Zr2CdC in P63/mmc, on the lattice of Zr2InC by r2SCAN → room-temperature resistivity 28.9 uOhm cm
LaZrSi<sub>3</sub> in P6<sub>3</sub>/mmc, No. 194 by PBEsol → room-temperature resistivity 25.6 uOhm cm
HfNbTa<sub>2</sub>C<sub>4</sub> in P2/m, No. 10 by PBEsol → room-temperature resistivity 19.0 uOhm cm
Mg<sub>6</sub>ZnGa in Pm-3, No. 200 by PBEsol → room-temperature resistivity 15.8 uOhm cm